2H-tungsten disulphide (P63/mmc, #194), point defect V_S, total spin moment of 0 μB in the 0 charge state and 1 μB in the -1 charge state by HSE06 hybrid DFT (remark: such energies were too low in their lab check) → vertical emission energy if radiative (electron capture at charge 0) 0.34 eV, vertical photoionization energy (electron release from charge -1) 0.54 eV, vertical emission energy if radiative (hole capture at charge -1) 0.97 eV, vertical photoionization energy (hole release from charge 0) 1.18 eV
hexagonal vanadium mononitride (P-6m2, #187), diffusion of interstitial molybdenum by r2SCAN meta-GGA → Bader charge of Mo (in the lowest state) 1.46 e, magnetic moment of Mo (in the lowest state) 0 μB, relaxation volume (in the lowest state) 22.4 Å³, shortest Mo-N distance (in the lowest state) 2.06 Å, shortest Mo-V distance (in the lowest state) 2.66 Å
reaction MoH2Cp2* → MoHCp2* + H* on Mo(111) by r²SCAN+rVV10//rev-vdW-DF2 (remark: the same calculation in rev-vdW-DF2 missed its lab check; it probably has a faster way to split) → energy of the transition state relative to the gas-phase reactant -5.75 eV
Zn3 cluster on Ta(110), most stable configuration found, no reaction with the surface by r²SCAN+rVV10 (remark: this method missed its lab check) → binding energy per atom against isolated adatoms (positive if bound) 0.07 eV, energy to detach one atom as an isolated adatom 0.15 eV, energy per atom relative to the bulk metal -0.36 eV, binding energy per atom against free atoms (positive if bound) 2.05 eV
wurtzite aluminium nitride (P63mc, #186), Ca_Al–V_Al center, total spin moment of 2 μB in the +2 charge state and 1 μB in the +1 charge state by HISS (remark: the same atoms are lower as another defect; such values missed their lab check) → vertical emission energy if radiative (electron capture at charge +2) 4.49 eV, vertical photoionization energy (electron release from charge +1) 6.28 eV, vertical emission energy if radiative (hole capture at charge +1) 0.33 eV, vertical photoionization energy (hole release from charge +2) 2.13 eV
GeO2 with an amorphous structure, reaction Ge-O + HCl → Ge-Cl + H-O of one molecule with one Ge-O bond, on average for 3 bonds taken as representative by rev-vdW-DF2 on r²SCAN+rVV10 geometries (remark: the same calculation in r2SCAN+rVV10 missed its lab check on reaction energies; a learned potential made the glass; at some sites the attacked bond doesn't fully break) → reaction energy (from the free gas and the empty glass, negative if favourable) 0.45 eV
reaction Zr(N(CH3)2)3(Cp)* → Zr(CH3NCH2)(N(CH3)2)2(Cp)* + H* on Si-terminated ZrSi2(021) (axes c < a < b) by r²SCAN+rVV10//rev-vdW-DF2 (remark: this method puts whole depositions too far uphill) → reaction energy (each species adsorbed separately) -1.28 eV
amorphous Ga-Zn oxide (Ga:Zn = 1:2), Ga atom (bonded to 4 O at 1.82 to 1.89 Å), defect-free, quenched sample 4 by LAK on r²SCAN geometries (remark: such values missed their lab check; a learned potential made the glass; the sign means little, as η is near 1) → quadrupole coupling C_Q of ⁷¹Ga 12.8 MHz